First-principles data

Q: What does r²SCAN give for Pt_Ti in ilmenite-type NiTiO3 (1 in every 8 substituted)?
A: The net spin moment of the cell is 16 μB and the largest spin moment on one atom is 1.650 μB.

Task: estimate the r²SCAN result for Ga_Si in pyrochlore-type In2Si2O7 (1 in every 8 substituted).
Answer: net spin moment of the cell 1 μB and largest spin moment on one atom 0.107 μB

Q: What does MS1 give for Vac_Nb× in KAl2NbO6 [C2/c] (40 atoms per supercell)?
A: The net spin moment of the cell is 5 μB and the largest spin moment on one atom is 0.855 μB.

Task: estimate the r²SCAN result for Fe substituting for W in Ba2WO5 [Pnma] (1 in 4).
Answer: net spin moment of the cell 4 μB and largest spin moment on one atom 2.305 μB

Q: What does r²SCAN+rVV10 give for Te_Ag in AgBC4N4 [P-43m] (1 in every 4 substituted)?
A: The net spin moment of the cell is 1 μB and the largest spin moment on one atom is 0.275 μB.

Q: What does rMGGAC give for Te substituting for Cl in KAuCl2 [P63/mmc] (1 in 16)?
A: The net spin moment of the cell is 0.958 μB and the largest spin moment on one atom is 0.421 μB.

Task: estimate the TASK result for S_O in BaRhSbO6 [P312] (S doping level: 16.7%).
Answer: net spin moment of the cell 2 μB and largest spin moment on one atom 1.045 μB

Task: estimate the GGA-PBEsol result for Ag_Cd in NiCdF6 [R-3] (1 in every 4 substituted).
Answer: net spin moment of the cell 1 μB and largest spin moment on one atom 0.494 μB

Q: What does GGA-PBEsol give for Na_In in corundum-type In2O3 [R-3c] (1 in every 16 substituted)?
A: The net spin moment of the cell is 2 μB and the largest spin moment on one atom is 0.216 μB.

Q: What does HSE give for Ti_Sc in YScAl2N4 [P2/m] (1 in every 4 substituted) (remark: doubtful)?
A: The net spin moment of the cell is 0.000 μB and the largest spin moment on one atom is 0.000 μB.

Q: What does r²SCAN give for Vac_Cs× (10-fold site) in Cs3CdCl5 [I4/mcm] (36 atoms per supercell) (remark: doubtful)?
A: The net spin moment of the cell is 1 μB.

Q: What does r²SCAN give for a neutral Rb vacancy in RbMgBO3 [P213] (24-atom cell)?
A: The net spin moment of the cell is 1 μB and the largest spin moment on one atom is 0.105 μB.